DFT results

* monoclinic CaLuLiS3 (C2/m): GAM (remark: doubtful) hole conductivity effective mass (directional harmonic mean) 0.714 m0
* rhombohedral cesium hexafluoroiodate(V) (CsIF6) (R-3m): DFT (r2SCAN) (remark: doubtful) hole conductivity effective mass (directional harmonic mean) 5.246 m0
* CaOsRuO6 (P312): DFT (r2SCAN) (remark: doubtful) hole conductivity effective mass (directional harmonic mean) 0.953 m0, largest atomic spin magnetic moment 1.488 Bohr magnetons
* triclinic Cd2MgZn3O6 (P1): DFT (LDA) hole conductivity effective mass (directional harmonic mean) 0.399 m0
* tetragonal AgAlSiS4 (I-4): DFT (PBEsol) hole conductivity effective mass (directional harmonic mean) 1.015 m0, Voigt–Reuss–Hill shear modulus 23.64 GPa, E_VRH 59.89 GPa, second-order elastic constant C11 63.53 GPa, second-order elastic constant C12 26.02 GPa
* tetragonal Bi2O2BrI (P4mm): r²SCAN+D3(BJ) hole conductivity effective mass (directional harmonic mean) 0.690 m0
* tetragonal K2TlVSe4 (I-42m): AM05 hole conductivity effective mass (directional harmonic mean) 0.965 m0
* cubic BaSrTlTaO6 (F-43m): BEEF-vdW (remark: doubtful) hole conductivity effective mass (directional harmonic mean) 1.520 m0
* monoclinic ordered GaI0.5Br1.5 (Cm): HSE06+D3(BJ) hole conductivity effective mass (directional harmonic mean) 0.890 m0, Voigt–Reuss–Hill shear modulus 7.14 GPa, E_VRH 17.99 GPa, frequency of the highest optical mode at Γ in the computed cell 317.7 cm⁻¹, energy of mixing ΔE_mix (reference states: GaI2 and GaBr2, both in space group C2/m) 7.964 meV atom⁻¹, Hill-averaged Poisson ratio 0.260
* rhombohedral Ca2BiSbO6 (R3): DFT (r2SCAN) (remark: doubtful) hole conductivity effective mass (directional harmonic mean) 1.770 m0
* trigonal Al6P3As2Sb (P3m1): DFT (r2SCAN) hole conductivity effective mass (directional harmonic mean) 0.292 m0
* trigonal Ca3Se2Te (P-3m1): SCAN hole conductivity effective mass (directional harmonic mean) 0.451 m0
* rhombohedral Ca2ScIO6 (R3): DFT (PBEsol) (remark: doubtful) hole conductivity effective mass (directional harmonic mean) 1.337 m0
* cubic Rb3GaH6 (Fm-3m): TASK hole conductivity effective mass (directional harmonic mean) 1.627 m0
* tetragonal CaCu2SiO4 (I-42m): PBEsol+U+D4 (remark: doubtful: it relaxed to a cell whose proportions differ from the given one's by over 8%) hole conductivity effective mass (directional harmonic mean) 1.708 m0, Voigt–Reuss–Hill shear modulus 29.79 GPa, E_VRH 81.94 GPa, second-order elastic constant C11 196.2 GPa, second-order elastic constant C12 122.8 GPa
* FrCsAt2 (P4/mmm): optB86b-vdW (remark: doubtful) hole conductivity effective mass (directional harmonic mean) 0.853 m0
* monoclinic GaAl3P2Sb2 (Cm): DFT (PBEsol) (remark: doubtful) hole conductivity effective mass (directional harmonic mean) 0.201 m0
* monoclinic Mg2Sn2P3Sb (C2): SG4 hole conductivity effective mass (directional harmonic mean) 0.195 m0, frequency of the highest optical mode at Γ in the computed cell 353.6 cm⁻¹
* orthorhombic Cd2Zn3S2Se3 (Imm2): v2-sregTM hole conductivity effective mass (directional harmonic mean) 0.334 m0
* rhombohedral KNa2BiBr6 (R3): DFT (LDA) hole conductivity effective mass (directional harmonic mean) 2.927 m0, Voigt–Reuss–Hill shear modulus 4.85 GPa, E_VRH 13.51 GPa, second-order elastic constant C11 26.98 GPa, second-order elastic constant C12 19.54 GPa
* Ca4Si2Se7S (Pm): r²SCAN+D3(BJ) hole conductivity effective mass (directional harmonic mean) 0.883 m0
* K2NaNbSe4 (I-42m): DFT (LDA) hole conductivity effective mass (directional harmonic mean) 0.711 m0, Voigt–Reuss–Hill shear modulus 5.22 GPa, E_VRH 14.54 GPa, second-order elastic constant C11 48.12 GPa, second-order elastic constant C12 10.20 GPa
* tetragonal RbK2H2F (I4/mmm): MS1 hole conductivity effective mass (directional harmonic mean) 1.656 m0
* monoclinic NaPbCl3 (Pm): DFT (r2SCAN) (remark: doubtful) hole conductivity effective mass (directional harmonic mean) 1.604 m0
* monoclinic CaInAlCl4F2 (C2): HISS (remark: doubtful) hole conductivity effective mass (directional harmonic mean) 2.853 m0
* orthorhombic ordered Sr0.5Ca0.5O (Pnma): r²SCAN+D3(BJ)-ATM hole conductivity effective mass (directional harmonic mean) 1.383 m0
* triclinic Co2AsPO8 (P-1): r²SCAN+rVV10 (remark: doubtful) hole conductivity effective mass (directional harmonic mean) 4.539 m0
* orthorhombic Zn2HfO4 (Cmmm): DFT (PBEsol) (remark: doubtful) hole conductivity effective mass (directional harmonic mean) 1.667 m0
* cubic KLiGeCl6 (F-43m): r²SCAN+rVV10 (remark: doubtful) hole conductivity effective mass (directional harmonic mean) 1.257 m0
* tetragonal calcium trisulfide (CaS3) (P-42_1m): hybrid DFT (HSE06) hole conductivity effective mass (directional harmonic mean) 1.301 m0
* tetragonal AgYS2 (I4_1/amd): DFT (r2SCAN) hole conductivity effective mass (directional harmonic mean) 0.502 m0
* monoclinic LaInSeS (Pm): DFT (r2SCAN) hole conductivity effective mass (directional harmonic mean) 0.428 m0